{"formula": "P-doped amorphous SiO2 (PSG) with eight Si atoms for every P atom (simulation cell Si32P4O74)", "case": "reaction Si-O + NH3 → Si-NH2 + H-O of one molecule with one Si-O bond, initial adsorbate-free structure, one representative bond, r = 1.61 Å, attacked atom Si (neighbors O ×4), leaving atom O (neighbors Si ×2, bond angle 156°)", "xc": "r2SCAN+rVV10", "remark": "the glass is a bond-switching model", "partial charge of the attacked silicon from Bader analysis [e]": 3.28, "Bader effective charge of the departing O atom [e]": -1.64}
{"formula": "vitreous Hf2Si2O5N2", "case": "reaction Si-N + H2O → Si-OH + H-N of one molecule with one Si-N bond, at one 1.69 Å bond picked as typical, with the attacked Si bonded to 3 O and 1 N, and the leaving N to 2 Si and 1 Hf at angles of 121° and 139° to the bond, at the transition state", "xc": "r2SCAN+rVV10", "remark": "a learned potential made the glass; the attacked bond doesn't fully break", "partial charge of the attacked silicon from Bader analysis [e]": 3.21, "Bader effective charge of the departing N atom [e]": -2.02, "partial charge (Bader) on the molecule's O [e]": -1.34, "Bader charge on the transferred H atom [e]": 0.52}
{"formula": "a-SiOC (9 at.% C, H-free, Si42C10O64 supercell)", "case": "reaction Si-C + NH3 → Si-NH2 + H-C of one molecule with one Si-C bond, at one 1.89 Å bond picked as typical, with the attacked Si bonded to 3 O and 1 C, and the leaving C to 4 Si at angles of 107°, 114° and 117° to the bond, before the molecule comes", "xc": "r2SCAN+rVV10", "remark": "the glass is a bond-switching model", "partial charge of the attacked silicon from Bader analysis [e]": 3.14, "Bader effective charge of the departing C atom [e]": -2.74}
{"formula": "amorphous Si2N2O", "case": "reaction Si-O + H2O → Si-OH + H-O of one molecule with one Si-O bond, at one 1.67 Å bond picked for a low product, with the attacked Si bonded to 2 O and 2 N, and the leaving O to 2 Si at an angle of 89° to the bond, before the molecule comes", "xc": "r2SCAN+rVV10", "remark": "a learned potential made the glass", "partial charge of the attacked silicon from Bader analysis [e]": 3.14, "Bader effective charge of the departing O atom [e]": -1.63}